First-principles data

r2SCAN run on cubic BAs (F-43m), C on As's site next to C on As's site, charge 0, Cs symmetry, local vibrational mode: the 8th highest of 12 found about its light atoms, in a phonon gap (remark: its lab check passed, but had no case like this; the structure may be metastable in r2SCAN; a nearby empty level may soften the modes too much; further local modes may be missing) finished: harmonic vibrational frequency shift on substituting ¹³C for both ¹²C atoms of the defect = -6.0 cm-1
r2SCAN run on B3 aluminum arsenide, silicon–silicon complex (Si_Al–Si_Al), charge 0, Cs symmetry, local vibrational mode: the 4th highest of 6 found about its light atoms, mostly of atoms other than the defect's Si and Si, in a phonon gap (remark: its lab check passed, but had no case like this; the defect has a further local mode, which wasn't calculated) finished: Δω_harm (²⁸Si → ³⁰Si, both defect Si atoms) = -0.3 cm-1
r2SCAN run on zinc-blende GaAs (F-43m), Cu on Ga's site next to interstitial Li, charge -1, C3v symmetry, local vibrational mode: the highest of 2, mainly a stretch of Cu-Li finished: harmonic isotope shift for ⁷Li → ⁶Li substitution at the defect Li site = 26.7 cm-1
r2SCAN run on diamond-cubic germanium (#227), substitutional oxygen dopant (O_Ge), at the measured lattice, charge -1, C2v symmetry, local vibrational mode: the highest of 2, an asymmetric Ge-O-Ge stretch finished: harmonic wavenumber shift Δν on substituting ¹⁸O for ¹⁶O at the defect's oxygen site = -33.9 cm-1